r2SCAN+rVV10 predicts that a Cl atom (bonded to Zr, and to Al of the surface; one of 2 alike) of intact adsorbed ZrCl4 on bare Al(111) surface (surface concentration Γ = 0.91 nm⁻²) has a d_Cl-Zr of 2.58 Å, a Cl(adsorbate)-Al(surface) bond distance of 2.35 Å and a vertical distance above the highest heavy atom of the adsorbate-free surface of 2.7 Å.
r2SCAN+rVV10 gives a Cl atom (bonded to Zr, and to 2 Ni of the surface) of intact adsorbed ZrCl4 on bare NiSi(010), in the setting Pnma, whose b is the shortest axis (coverage 0.89 per nm²) (remark: the thin slab distorts; the surface is metastable, as it has a lower form; a bond of the surface opens) a d_Cl-Zr of 2.55 Å, a length of the shortest bond from chlorine to surface nickel of 2.29 Å, a longest Cl–Ni(surf) bond length of 2.31 Å and a vertical distance above the highest heavy atom of the adsorbate-free surface of 1.9 Å.